Computed values

At the transition-state theory on HSE06-D3(BJ)//r2SCAN+rVV10 level, the reaction O-H* + MoO2Cl2 → O-MoO2Cl* + HCl at a full inhibitor layer of butanethiol (bound by BuSH + OH* → C4H9S* + H2O; 3.8 per nm²) on surface-hydroxylated (-111)-oriented monoclinic HfO$_{2}$ carrying 2.3 terminally bound and 2.3 bridged OH per nm² (1.31 nm² cell, gas at 10 Pa) (remark: not checked against measurements; from a constrained structure, not a true saddle; the inhibitors move aside, over an unknown barrier; the products lie above the transition state; the separated products may be too high; with estimated vibrations) shows a log10(r$_{net}$ / s⁻¹) per site at 250 °C, competing reactions neglected of -5.1, a log10(r$_{net}$ / s⁻¹) per site at 400 °C, competing reactions neglected of -3.5 and a log10(r$_{net}$ / s⁻¹) per site at 550 °C, competing reactions neglected of -2.6.